Crystal & Symmetry & Theory & Shear modulus (Hill average) [GPa] & Young's modulus (Hill average) [GPa] & Elastic constant C11 [GPa] & Elastic constant C12 [GPa] & Elastic constant C13 [GPa] & Elastic constant C33 [GPa] \\
\hline
Ta$_{2}$ZrWC$_{2}$ (tantalum zirconium tungsten carbide) & P3m1, no. 156 & MACE-MPA-0 (machine-learned potential) & 78.09 & 208.6 & 366.3 & 133.3 & 134.4 & 369.4 \\